Calculated properties

Q: What does PBE give for LuCo2Si2 [I4/mmm]?
A: The incompressibility is 154 GPa.

Q: What does HSE06 give for SrI2 [Fd-3m]?
A: The calculated Eg is 4.85 eV.

Q: What does DD-r²SCANH with spin-orbit coupling give for KCuTe [P6_3/mmc]?
A: The calculated Eg is 1.83 eV.

Task: estimate the r²SCAN+U result for LiMn2F7 [C2/c] (remark: the magnetic order is undecided).
Answer: magnetic moment 0.80 μ_B/atom

Q: What does r²SCAN+rVV10 give for tetragonal CsPb2Cl5?
A: The density is 5.08 g/cm³, the decomposition energy ΔEd (compound minus competing phases) is -20 meV/atom and the cohesion energy is 3.40 eV per atom.

Q: What does HSE06 give for Ag2PdCl5 [P-1]?
A: The calculated direct gap Eg^dir is 0.89 eV.

Q: What does r²SCAN+rVV10 give for MgNi6O7 [R-3]?
A: The V/N is 9.0 Å³ per atom.

Q: What does r²SCAN+U+rVV10 give for MnAsO4 [C2/c]?
A: The magnetic moment is 0.67 μ_B/atom.

Q: What does r²SCAN give for Mo2Mn2FeB2 [Pmmn]?
A: The density is 7.78 g/cm³, the cohesion energy is 5.25 eV per atom and the density of states at the Fermi level is 0.49 per eV per atom.

Task: estimate the r²SCAN+rVV10 result for Cs3Zn4Sb5O18 [C2/m].
Answer: calculated direct gap Eg^dir 2.15 eV

Q: What does PBE give for Cs2BaAsI [P4/nmm]?
A: The density is 3.76 g/cm³, the decomposition energy ΔEd (compound minus competing phases) is 49 meV/atom and the cohesion energy is 2.56 eV per atom.

Q: What does r²SCAN give for BaSrTiO4 [P-1]?
A: The E_form is -3.28 eV per atom.
Experiment gives BaSrTiO4 (phase not stated) a formation enthalpy of -2276.1 kJ/mol, or -3.37 eV/atom.

Q: What does HSE06 give for CuMnO3 [P-1]?
A: The calculated Eg is 2.45 eV.

Q: What does r²SCAN give for Zr5Nb9C4 [P4mm]?
A: The cohesion energy is 6.90 eV per atom and the density of states at the Fermi level is 0.849 per eV per atom.

Q: What does r²SCAN give for W2Be2C3 [P-6m2]?
A: The E_form is -0.21 eV per atom.

Task: estimate the r²SCAN result for Li4BN2(N3) [P4/mmm].
Answer: calculated Eg 3.54 eV